Calculated properties

trigonal Au3Sn2 (P-3m1, no. 164) / DFT-r2SCAN / D(E_F) with spin-orbit interaction 0.32 per eV per atom
monoclinic C20H8N2S4 (P21/c, no. 14) / r2SCAN+rVV10 / electric field gradient V_zz at N -9.04 ×10²¹ V/m² / N quadrupolar asymmetry parameter η_Q 0.22 / abs(C_Q) for N 4.47 MHz / highest pure quadrupole resonance frequency of nitrogen 3.59 MHz
triclinic AgV2F12 (P-1, no. 2) / DFT-HSE06 / max abs(m) in Ag atomic spheres 0.65 Bohr magnetons
monoclinic Ca2Cd2As3 (C2/m, no. 12) / DFT-r2SCAN / energy above the convex hull 23 meV per atom / cohesive energy E_c 3.01 eV atom⁻¹ / ρ 5.19 g/cm3